## pair of neutral Mn and Xe atoms in vacuum, collision: head-on, energy: CM frame, electronic state: lowest found
scalar-relativistic MP2 results
remark: not checked against measurements
r_min(E = 1000 eV): 0.621 Å

## gas-phase dissociative electron attachment e⁻ + ZnCl(iPr-amd) → Zn(iPr-amd)⁻ + Cl, iPr-amd: N,N'-diisopropylacetamidinato
ωB97M-V//ωB97X-D3(BJ) results
remark: not checked against measurements
thermodynamic threshold energy at 0 K: 3.73 eV